Calculated properties

GeIn5S4 (I4/m, tetragonal) by AM05 (remark: doubtful: it includes the strain energy of another functional's geometry) -> energy of formation -0.40 eV per atom
Co2Ga2Y (I4/mmm, tetragonal), Lu_Y center, site fraction 1/5 by optB88-vdW -> density of states within about 0.4 eV of the Fermi level 0.692 states/eV per atom